- silicon nitride (Si3N4), N recoil, β phase of Si3N4, site on a 3-fold axis coordinated by 3 Si, 182 atoms, T = 0 K, one 32.6 eV recoil event directed about 3° from [11-20] and at 22° to a bond vector from the site, aimed 0.2 Å wide of the N atom 4.8 Å ahead: r2SCAN molecular dynamics displacement of the primary knock-on atom from its lattice site at 2.66 fs 0.54 Å, displacement of the primary knock-on atom from its lattice site at 3.75 fs 0.72 Å, displacement of the primary knock-on atom from its lattice site at 5.65 fs 0.90 Å, displacement of the primary knock-on atom from its lattice site at 8.23 fs 1.06 Å, displacement of the primary knock-on atom from its lattice site at 11.82 fs 1.30 Å, displacement of the primary knock-on atom from its lattice site at 18.07 fs 1.83 Å
- MgO (Fm-3m), recoiling Mg atom, bonded to 6 O, 184-atom cell at 0 K, kicked along [-0.1 0.11 -1], 8° from pointing at a bonded neighbour, on a line that passes 0.3 Å from the O atom 2.1 Å ahead, one trajectory after a recoil of 97.2 eV: r2SCAN molecular dynamics displacement of the primary knock-on atom from its lattice site at 34.62 fs 3.06 Å, displacement of the primary knock-on atom from its lattice site at 51.58 fs 3.47 Å, displacement of the primary knock-on atom from its lattice site at 77.66 fs 3.80 Å, displacement of the primary knock-on atom from its lattice site at 114.4 fs 4.12 Å, displacement of the primary knock-on atom from its lattice site at 170.72 fs 3.93 Å, displacement of the primary knock-on atom from its lattice site at 258.21 fs 4.40 Å
- hafnium oxide (HfO2), O recoil, monoclinic baddeleyite structure, axes a < b < c, β = 99°, bonded to 4 Hf, 192-atom cell at 0 K, kicked along [1 0.07 0.37], 61° from pointing at a bonded neighbour, on a line that passes 0.9 Å from the O atom 2.8 Å ahead, one trajectory after a recoil of 27.1 eV: r2SCAN molecular dynamics displacement of the primary knock-on atom from its lattice site at 311.8 fs 3.49 Å, displacement of the primary knock-on atom from its lattice site at 469.3 fs 3.59 Å
- silica (SiO2), Si recoil, α-quartz phase, one run, 29.7 eV primary knock-on atom with 4 bonds to O, 180 atoms, T = 0 K, initial velocity along [-0.76 1 -0.24 0.7] at 9° to one of its bond vectors, aimed 0.2 Å off the O atom 1.6 Å ahead: r2SCAN molecular dynamics displacement of the primary knock-on atom from its lattice site at 37.07 fs 0.79 Å, displacement of the primary knock-on atom from its lattice site at 56.87 fs 0.75 Å, displacement of the primary knock-on atom from its lattice site at 82.84 fs 0.51 Å, displacement of the primary knock-on atom from its lattice site at 123.93 fs 0.46 Å, displacement of the primary knock-on atom from its lattice site at 185.37 fs 1.07 Å, displacement of the primary knock-on atom from its lattice site at 278.12 fs 0.63 Å
- gallium arsenide (GaAs) (F-43m), As recoil, 144-atom simulation box at 0 K, one trajectory at recoil energy 22.6 eV, 4 bonded Ga neighbours, knock-on along [-0.2 -1 -0.57] at 29° to the direction towards one of them, Ga atom 2.1 Å forward along the recoil axis and 1.2 Å off it: r2SCAN molecular dynamics displacement of the primary knock-on atom from its lattice site at 679.65 fs 2.08 Å, displacement of the primary knock-on atom from its lattice site at 1012.28 fs 2.50 Å
- silicon (Si) (Fd-3m), Si recoil, PKA bonded to 4 Si, 144-atom supercell, T = 0 K, recoil about 3° off [-1-1-1] and 69° from the direction to a bonded neighbor, impact parameter 2.0 Å with the Si atom 4.0 Å ahead, single trajectory at a PKA energy of 10.9 eV: r2SCAN molecular dynamics displacement of the primary knock-on atom from its lattice site at 3.92 fs 0.34 Å, displacement of the primary knock-on atom from its lattice site at 5.26 fs 0.45 Å, displacement of the primary knock-on atom from its lattice site at 8 fs 0.67 Å, displacement of the primary knock-on atom from its lattice site at 10.84 fs 0.89 Å, displacement of the primary knock-on atom from its lattice site at 16.87 fs 1.34 Å, displacement of the primary knock-on atom from its lattice site at 25.13 fs 1.89 Å
- alumina (Al2O3), O recoil, corundum-type, single 56.3 eV recoil event in a cell of 190 atoms at 0 K, primary knock-on atom bonded to 4 Al, launched ~3° off [10-10] and 39° off the vector to a bonded neighbour, aimed to miss the O atom 2.9 Å ahead by 0.2 Å: r2SCAN molecular dynamics displacement of the primary knock-on atom from its lattice site at 312.95 fs 4.79 Å
- silicon carbide (SiC) (P6_3mc), C recoil, polytype 4H, site: one of the inequivalent positions, coordination: 4 Si, cell: 192 atoms at 0 K, recoil: ≈3° off a bond axis and toward that neighbor, angle to closest bond direction: 3°, angle to c: 68°, impact parameter: 0.1 Å to Si lying 1.9 Å ahead, recoil energy: 42.8 eV, one run: r2SCAN molecular dynamics displacement of the primary knock-on atom from its lattice site at 2.15 fs 0.55 Å, displacement of the primary knock-on atom from its lattice site at 3.47 fs 0.82 Å, displacement of the primary knock-on atom from its lattice site at 5.03 fs 0.96 Å, displacement of the primary knock-on atom from its lattice site at 7.04 fs 0.84 Å, displacement of the primary knock-on atom from its lattice site at 11.04 fs 0.40 Å, displacement of the primary knock-on atom from its lattice site at 15.87 fs 0.46 Å
- SiGe (F-43m), recoiling Ge atom, bonded to 4 Si, 144-atom cell at 0 K, kicked about 3° off [100], 52° from pointing at a bonded neighbour, on a line that passes 1.8 Å from the Si atom 4.2 Å ahead, one trajectory after a recoil of 17.2 eV: r2SCAN molecular dynamics displacement of the primary knock-on atom from its lattice site at 6.34 fs 0.42 Å, displacement of the primary knock-on atom from its lattice site at 8.06 fs 0.54 Å, displacement of the primary knock-on atom from its lattice site at 11.6 fs 0.76 Å, displacement of the primary knock-on atom from its lattice site at 19.22 fs 1.20 Å, displacement of the primary knock-on atom from its lattice site at 27.61 fs 1.65 Å, displacement of the primary knock-on atom from its lattice site at 38.94 fs 2.21 Å
- aluminum nitride (AlN) (P6_3mc), Al recoil, wurtzite structure, bonded to 4 N, 192-atom cell at 0 K, kicked along [0.78 0.11 -0.89 -1], 52° from pointing at a bonded neighbour, on a line that passes 1.0 Å from the Al atom 4.2 Å ahead, one trajectory after a recoil of 42.8 eV: r2SCAN molecular dynamics displacement of the primary knock-on atom from its lattice site at 36.34 fs 3.70 Å, displacement of the primary knock-on atom from its lattice site at 55.46 fs 3.94 Å, displacement of the primary knock-on atom from its lattice site at 81.83 fs 4.25 Å, displacement of the primary knock-on atom from its lattice site at 121.96 fs 4.55 Å, displacement of the primary knock-on atom from its lattice site at 181.99 fs 4.18 Å, displacement of the primary knock-on atom from its lattice site at 270.5 fs 4.42 Å
- disilicon dinitride oxide (Si2N2O), O recoil, sinoite structure, c < b < a, PKA bonded to 2 Si, 200-atom supercell, 0 K, recoil along [0.34 -0.12 -1], 70° from the direction to a bonded neighbor, impact parameter 0.9 Å with the N atom 3.4 Å ahead, single trajectory, PKA energy 10.9 eV: r2SCAN molecular dynamics displacement of the primary knock-on atom from its lattice site at 29.07 fs 2.06 Å, displacement of the primary knock-on atom from its lattice site at 41.29 fs 2.29 Å, displacement of the primary knock-on atom from its lattice site at 62.34 fs 2.42 Å, displacement of the primary knock-on atom from its lattice site at 93.92 fs 2.30 Å, displacement of the primary knock-on atom from its lattice site at 139.53 fs 2.18 Å, displacement of the primary knock-on atom from its lattice site at 209.71 fs 2.21 Å